Hf2Zr2C2SeS (space group P3m1) (2 + 2 superlattice) was studied in PET-OMAD-S (machine-learned potential), where its polycrystalline shear modulus in the Voigt-Reuss-Hill approximation equals 108.7 GPa, its aggregate Young's modulus Y (VRH) equals 266.0 GPa, its Voigt-Reuss-Hill Poisson ratio ν_VRH equals 0.224, its aggregate compressional wave velocity V_P equals 5.765 km s⁻¹, its transverse wave speed c_T in a polycrystalline solid equals 3.439 km s⁻¹ and its θ_D from elastic constants equals 457.2 K.
Ta4MoWFe2 (space group P4/mmm) (1:1 superlattice) was studied in PBEsol, where its bulk modulus B equals 243 GPa.
Cu2GeS3 (copper germanium sulphide) (space group Imm2) was studied in vdW-DF, where its DOS within ~0.4 eV of E_F equals 0.126 states/eV per atom.
Within SevenNet-l3i5 (machine-learned potential), CaCu2O3 (space group Pmmn) is found to have a ΔE_f of -1.37 eV/atom.
CaCoAuSi2 (space group I-4m2) was studied in HSEsol (remark: doubtful), where its mean atomic volume equals 17.0 Å^3/atom.
ZrVCN (space group Pmma) was studied in r2SCAN-L, where its DOS within ~0.4 eV of E_F equals 0.531 states/eV per atom.
Within PBEsol, Ti2Pt3 (space group Cmcm) is found to have a ΔE_f of -0.94 eV/atom.
Within PET-OMat-S (machine-learned potential), Ca2MgH6 (space group P-3m1) is found to have a C44 of 42.49 GPa, a highest phonon frequency at q = 0 for the cell used in the calculation of 1350 cm^-1, a Voigt-Reuss-Hill Poisson ratio ν_VRH of 0.202, an aggregate compressional wave velocity V_P of 7.200 km s⁻¹, a transverse wave speed c_T in a polycrystalline solid of 4.402 km s⁻¹ and a θ_D from elastic constants of 661.7 K.